Calculated properties

- glassy Hf0.36La0.26Si0.26Ti0.12O1.87: r²SCAN+rVV10 (remark: a learned potential made the glass) harmonic heat capacity (100 K) 0.155 J/(g K), harmonic heat capacity (150 K) 0.229 J/(g K), harmonic heat capacity (200 K) 0.286 J/(g K), harmonic heat capacity (250 K) 0.329 J/(g K), harmonic heat capacity (300 K) 0.363 J/(g K), harmonic heat capacity (400 K) 0.407 J/(g K)
- glassy Se-Ge-P (20 at.% Ge and 10 at.% P, balance Se): r²SCAN+rVV10 (remark: a learned potential made the glass) harmonic heat capacity (100 K) 0.222 J/(g K), harmonic heat capacity (150 K) 0.270 J/(g K), harmonic heat capacity (200 K) 0.296 J/(g K), harmonic heat capacity (250 K) 0.311 J/(g K), harmonic heat capacity (300 K) 0.319 J/(g K), harmonic heat capacity (400 K) 0.329 J/(g K)
- glassy silicon-boron-hydrogen (28 at.% Si, 55 at.% B and 17 at.% H, density 1.849 g/cm³): r²SCAN+rVV10 (remark: a learned potential made the glass) harmonic heat capacity (500 K) 1.33 J/(g K), harmonic heat capacity (600 K) 1.43 J/(g K)
- glassy Sn0.75W0.13In0.12O2.07: r²SCAN+rVV10 (remark: a learned potential made the glass) harmonic heat capacity (500 K) 0.425 J/(g K), harmonic heat capacity (600 K) 0.440 J/(g K)